| compound | space group | system | method | result |
|---|---|---|---|---|
| N3TaZr | Pnma, #62 | carriers: electrons | HSE06 | min[E_CB2(k) − E_CB1(k)] for k near the CBM (HSE06, up to 5 eV) 0.81 eV |
| Th6Mn23-type Fe23Zr6 | Fm-3m, #225 | - | r²SCAN | density ρ 7.50 g/cm³; energy above the lowest-energy combination of other phases 5 meV/atom; cohesive energy E_c 5.01 eV/atom; electronic density of states at the Fermi level N(E_F) 0.58 per eV per atom |
| Ni2ScSi2 | I4/mmm, #139 | - | r²SCAN | bulk modulus B_0 155 GPa |
| CaO4Ti2 | Cmcm, #63 | - | the RPA on the rivals' mixture (on r²SCAN's orbitals) | energy above the mixture of competing phases (RPA) 20 meV/atom |